We ran r2SCAN+rVV10 on YN(100) on top of GaAs(100) and found that its interface separation energy is 1.18 J m-2, its minimum atom–atom distance between film and substrate is 1.95 Å and its interface dipole is -1.81 eV.
We ran r2SCAN+rVV10 on R32 Ni3S2(01-12) on Fd-3m ZnAl2O4(110), fit 2 (remark: this method failed a lab check: work of separation) and found that its interface separation energy is 1.13 J m-2.